Calculated properties

## trigonal Rh2Mg2Li5As3 in P3m1
DFT-PBE results
density: 4.84 g/cm3
decomposition energy (negative if stable): 132 meV/atom
atomization energy per atom: 3.15 eV atom⁻¹
D(EF): 0.29 per eV per atom

## γ-LiFeO2 in I41/amd
DFT-r2SCAN results
density: 4.43 g/cm3
atomization energy per atom: 4.89 eV atom⁻¹
measured: LiFeO2 (cubic, Fm-3m): density = 4.368 g/cm³ (single crystal)

## Ti2RuAl in Fm-3m
DFT-r2SCAN results
density: 6.14 g/cm3
atomization energy per atom: 5.29 eV atom⁻¹
D(EF): 0.933 per eV per atom

## triclinic LiCsAs2O6 in P1
DFT-r2SCAN results
density: 3.89 g/cm3
decomposition energy (negative if stable): 40 meV/atom
atomization energy per atom: 4.16 eV atom⁻¹

## cubic Gd2CaO4 in Fd-3m
DFT-r2SCAN results
density: 6.03 g/cm3
decomposition energy (negative if stable): 78 meV/atom
atomization energy per atom: 6.57 eV atom⁻¹

## tetragonal Bi2K3O2F5 in P4/nmm
DFT-r2SCAN results
density: 5.49 g/cm3
decomposition energy (negative if stable): 8 meV/atom
atomization energy per atom: 3.86 eV atom⁻¹

## orthorhombic NiCs2I4 in Cmcm
r2SCAN+rVV10 results
density: 4.69 g/cm3
decomposition energy (negative if stable): 34 meV/atom
atomization energy per atom: 2.89 eV atom⁻¹

## Cs2CrPS5 in P21/m
r2SCAN+rVV10 results
density: 3.15 g/cm3
decomposition energy (negative if stable): 86 meV/atom
atomization energy per atom: 3.70 eV atom⁻¹

## monoclinic Al3B2P5O20 in C2
DFT-r2SCAN results
density: 2.46 g/cm3
decomposition energy (negative if stable): 13 meV/atom
atomization energy per atom: 5.93 eV atom⁻¹

## hexagonal AlInF4 in P6222
DFT-PBE results
density: 2.41 g/cm3
decomposition energy (negative if stable): 54 meV/atom
atomization energy per atom: 4.59 eV atom⁻¹

## tetragonal PaTh2O6 in I4/mmm
DFT-r2SCAN results
density: 10.17 g/cm3
decomposition energy (negative if stable): 13 meV/atom
atomization energy per atom: 7.98 eV atom⁻¹
D(EF): 0.16 per eV per atom

## Cu3MnO6 in P-3m1
r2SCAN+U results
density: 4.87 g/cm3
decomposition energy (negative if stable): 111 meV/atom
D(EF): 0.30 per eV per atom

## trigonal FeAg2O2 in P-3m1
DFT-r2SCAN results
density: 7.55 g/cm3
decomposition energy (negative if stable): 26 meV/atom
atomization energy per atom: 4.09 eV atom⁻¹
D(EF): 0.25 per eV per atom

## perovskite URbO3
r2SCAN+U results
density: 7.57 g/cm3
decomposition energy (negative if stable): -60 meV/atom

## orthorhombic RuLuGe in Pnma
DFT-PBE results
density: 10.63 g/cm3
decomposition energy (negative if stable): 18 meV/atom
atomization energy per atom: 5.57 eV atom⁻¹
D(EF): 0.82 per eV per atom

## ilmenite sodium bismuthate in R-3
DFT-r2SCAN results
density: 6.49 g/cm3
decomposition energy (negative if stable): -20 meV/atom
atomization energy per atom: 3.65 eV atom⁻¹
measured: density = 6.5 g/cm³ (given as relative density)

## LiCuPtI6 in C2
r2SCAN+rVV10 results
density: 6.17 g/cm3
decomposition energy (negative if stable): 31 meV/atom
atomization energy per atom: 2.72 eV atom⁻¹

## monoclinic InBaLiP2 in C2/c
DFT-PBE results
density: 4.23 g/cm3
atomization energy per atom: 3.33 eV atom⁻¹

## triclinic Mn2NiCl6 in P-1
DFT-PBE results
density: 3.33 g/cm3
decomposition energy (negative if stable): 51 meV/atom
atomization energy per atom: 3.27 eV atom⁻¹

## monoclinic IrCsCl5 in P2/c
r2SCAN+rVV10 results
density: 4.64 g/cm3
decomposition energy (negative if stable): 36 meV/atom
atomization energy per atom: 3.33 eV atom⁻¹

## orthorhombic Sc3Au2F15 in Cmmm
r2SCAN+rVV10 results
density: 4.39 g/cm3
decomposition energy (negative if stable): 36 meV/atom
atomization energy per atom: 4.67 eV atom⁻¹

## hexagonal Pb3Zr5Se in P63/mcm
DFT-r2SCAN results
density: 9.55 g/cm3
decomposition energy (negative if stable): -37 meV/atom
atomization energy per atom: 5.06 eV atom⁻¹
D(EF): 0.35 per eV per atom

## CsCl-type RhHf
DFT-PBE results
density: 13.31 g/cm3
decomposition energy (negative if stable): 51 meV/atom
atomization energy per atom: 6.89 eV atom⁻¹
D(EF): 0.93 per eV per atom

## tetragonal ZrBiLu2O4 in P4/mmm
DFT-r2SCAN results
density: 9.41 g/cm3
decomposition energy (negative if stable): 45 meV/atom
atomization energy per atom: 6.65 eV atom⁻¹
D(EF): 0.06 per eV per atom